First-principles data

When the (110) surface of RhCrTi2 (space group P4/mmm) (4.2 Å film) is calculated with HSE12, the electron work function is 4.05 eV.

We ran rev-vdW-DF2 on the (101) surface of In2CuPd3 (space group P4/mmm) (9.2 Å film) and found that its electron work function is 4.40 eV.

When the (100) surface of YGe (space group Pnma) (3.9 Å film) is calculated with DFT-LDA, the electron work function is 2.96 eV.

When a (11-20) slab of PdRbF6 (about 8 Å thick (on the ordered crystal's own axes), with Br for the outermost F) is calculated with HSE06 hybrid DFT, the electron work function is 6.50 eV.

We ran GGA-PBEsol on the (001) surface of Co7Nb2 (space group C2/m) (5.8 Å film) and found that its electron work function is 4.94 eV.

We ran HSE06 hybrid DFT on the (101) surface of BiAu3Mg2 (space group P4/mmm) (15.8 Å film) and found that its electron work function is 3.85 eV.

We ran HSEsol on the (100) surface of AuMgBa (space group P4/nmm) (13.4 Å film) and found that its electron work function is 2.86 eV.

We ran N12 on the (101) surface of Fe4NbHf5 (space group P4/mmm) (9.2 Å film) and found that its electron work function is 3.60 eV.

We ran GGA-PBEsol on the (110) surface of SnPt4 (space group I4/m) (8.9 Å film) and found that its electron work function is 4.95 eV.

We ran r2SCAN+SOC on the (110) surface of Ga2PdRu (space group P4/mmm) (10.8 Å film) and found that its electron work function is 4.82 eV.

We ran HSE06 hybrid DFT on the (110) surface of Al2NiTa (space group P4/mmm) (4.0 Å film) and found that its electron work function is 4.38 eV.

When the (100) surface of GaZnAg3Mg (space group P21/m) (14.8 Å film) is calculated with GGA-PBEsol, the electron work function is 4.13 eV.

When a two-dimensional structure of Ga2CrS4 (space group P-3m1) (1 layer) is calculated with HSE06 hybrid DFT (remark: doubtful), the electron work function is 3.50 eV.

When the (110) surface of CuWTi2 (space group P4/mmm) (8.9 Å film) is calculated with TASK, the electron work function is 4.14 eV.

We ran r2SCAN+D3(BJ) on the (001) surface of RhIr2La4 (space group C2/m) (12.6 Å film) and found that its electron work function is 2.73 eV.

We ran r2SCAN meta-GGA on the (100) surface of Au3Ti2 (space group P4/nmm) (11.8 Å film) (remark: doubtful) and found that its electron work function is 4.11 eV.

When a (001) slab of Pt2Ta (about 10 Å thick, with Pd for the outermost Pt) is calculated with r2SCAN meta-GGA, the electron work function is 4.82 eV.

We ran GGA-PBEsol on the (110) surface of Sr2PdNiAs4 (space group Amm2) (7.8 Å film) and found that its electron work function is 3.73 eV.

When a (010) slab of Ag3PtMg2O6 (about 14 Å thick ({11-20} on the underlying hexagonal axes), with Ba for the outermost Mg) is calculated with r2SCAN meta-GGA, the electron work function is 2.60 eV.

When the (010) surface of CuClI (space group P-1) (11.7 Å film) is calculated with r2SCAN meta-GGA, the electron work function is 6.50 eV.

We ran r2SCAN+SOC on the (11-20) surface of AlZnSrBa (space group R3m) (4.5 Å film) and found that its electron work function is 2.59 eV.

When the (100) surface of InAg4Au (space group C2/m) (4.3 Å film) is calculated with r2SCAN meta-GGA (remark: doubtful: the k-mesh, or the interpolation on it, may be too coarse), the electron work function is 4.08 eV.

When the (001) surface of Mo2Ta5 (space group C2/m) (7.2 Å film) is calculated with GGA-PBEsol, the electron work function is 3.80 eV.

When the (100) surface of CaMnFeGe2 (space group I-4m2) (3.9 Å film) is calculated with HSE06 hybrid DFT (remark: doubtful), the electron work function is 3.84 eV.